Simulation summary

Task: estimate the r²SCAN+U result for the (001) face of Ga₂CrMoO₆ (space group C2/c) (3 O termination above Ga).
Answer: sphere-integrated magnetic moment of the topmost molybdenum atoms 1.52 μB and sphere-integrated magnetic moment of the topmost chromium atoms 2.27 μB

Q: What does r2SCAN give for the (10-10) surface of NiAs-type CrSb (space group P63/mmc) (ending in Sb over 2 Cr)?
A: The sphere-integrated magnetic moment of the topmost chromium atoms is 3.39 μB.

Task: estimate the r²SCAN+U result for the (112̄0) face of NiInGaF₆ (space group P312) (F termination above F and F).
Answer: sphere-integrated magnetic moment of the topmost nickel atoms 1.70 μB

Q: What does r²SCAN+rVV10 give for the (113) surface of UP2S7 (space group Fddd) (ending in half a plane of S over S, half a plane of S and PS)?
A: The sphere-integrated magnetic moment of the topmost uranium atoms is 0.04 μB.